Calculated properties

Formula  Symmetry  Method  Remark  Hole conductivity effective mass (directional harmonic mean) [m_e]
Ba2Sr2AsSbCl2  P2/m  r2SCAN+D3(BJ)-ATM  -  0.671
BaMgC2O6  R-3  HSEsol  doubtful  2.026